{"formula": "BPt2", "sg": "Fm-3m", "xc": "hybrid DFT (HSE06)", "D(E) averaged from about 0.2 eV below to about 0.2 eV above EF [states/eV per atom]": 0.213, "avg. Fermi velocity vF [10⁵ m/s]": 12.79}
{"formula": "Sc3SeW2", "sg": "Immm", "xc": "DFT (PBEsol)", "D(E) averaged from about 0.2 eV below to about 0.2 eV above EF [states/eV per atom]": 1.141}
{"formula": "Ge3MoSiW", "sg": "Cm", "case": "uniaxial [100] strain of +1%, laterally clamped", "xc": "optB88-vdW", "D(E) averaged from about 0.2 eV below to about 0.2 eV above EF [states/eV per atom]": 0.214}
{"formula": "InZn", "sg": "I4_1/amd", "xc": "r2SCAN+D3(BJ)-ATM", "D(E) averaged from about 0.2 eV below to about 0.2 eV above EF [states/eV per atom]": 0.326, "avg. Fermi velocity vF [10⁵ m/s]": 16.27}
{"formula": "PdTa5", "sg": "Cmmm", "xc": "TM", "D(E) averaged from about 0.2 eV below to about 0.2 eV above EF [states/eV per atom]": 0.882}
{"formula": "rock-salt scandium monoselenide", "sg": "Fm-3m", "case": "(110)-plane biaxial strain: +1.5%, cell clamped out of plane", "xc": "DFT (PBEsol)", "D(E) averaged from about 0.2 eV below to about 0.2 eV above EF [states/eV per atom]": 0.619, "avg. Fermi velocity vF [10⁵ m/s]": 6.437, "elastic strain energy [meV atom⁻¹]": 5.686, "mean in-plane normal stress in the tension-positive convention [GPa]": 2.942}
{"formula": "AlCaCu2Ga", "sg": "I-4m2", "xc": "PBEsol+D3(BJ)", "D(E) averaged from about 0.2 eV below to about 0.2 eV above EF [states/eV per atom]": 0.459}
{"formula": "TiNb3", "sg": "P4/nmm", "xc": "HSEsol", "D(E) averaged from about 0.2 eV below to about 0.2 eV above EF [states/eV per atom]": 1.218}